Computed values

We ran PBEsol, with HSE06's band energies on calcite lutetium borate (space group #167) and found that its acoustic-phonon resistivity share ρ_ac/ρ for electrons (nearest 5%) is 0.00 %, its electron transport relaxation time τ_e is 15 fs, its mobility of electrons along the most favourable axis, calculated with full matrix elements is 56 cm² V⁻¹ s⁻¹, its thermopower magnitude at an electron density of 10¹⁸ cm⁻³ from the same model is 350 μV/K, its m*_DOS (electrons, HSE06 bands) is 0.47 m_e and its μ_n in the basal plane of a hexagonal, trigonal or tetragonal structure is 56 cm² V⁻¹ s⁻¹. When tetragonal Ga2SiS (space group #122) is calculated with Boltzmann equation in r²SCAN, the proportion of κ_L due to wave-like phonon tunnelling at room temperature (Boltzmann equation, r2SCAN) is 2.00 %, the ratio of largest to smallest principal lattice thermal conductivity at room temperature from the phonon Boltzmann equation at the r²SCAN level is 1.04, the smallest principal value of the lattice thermal conductivity tensor at room temperature calculated with the r²SCAN functional is 13.0 W/m·K, the ⟨Γ/ω⟩ (phonon BTE, r2SCAN, 300 K) is 1.50 % and the average κ_L at room temperature (BTE, r2SCAN) is 13.10 W/m·K. We ran r2SCAN meta-GGA on cubic ordered Hf0.5Zr0.5W2 (space group #216) and found that its E_f is -0.15 eV atom⁻¹. We ran HSE06, on the structure from r²SCAN+rVV10 on monoclinic K2Sb4S7 (space group #15) and found that its HSE06 electronic dielectric constant is 6.33. When tetragonal magnesium germanium arsenide (space group #122) is calculated with HSE06 hybrid DFT, the V/N is 24.7 Å³/atom. We ran r²SCAN+rVV10 on Ni6SbTe2 (space group I4mm) and found that its V/N is 14.9 Å³/atom. When NiPtGe2 (space group P21/m) is calculated with r2SCAN meta-GGA, the incompressibility is 155 GPa. We ran r²SCAN+rVV10 on tetragonal AgGa2AsSe2 (space group #119) and found that its maximum directional lattice thermal conductivity at room temperature from the Boltzmann transport equation with r2SCAN is 2.24 W/m·K.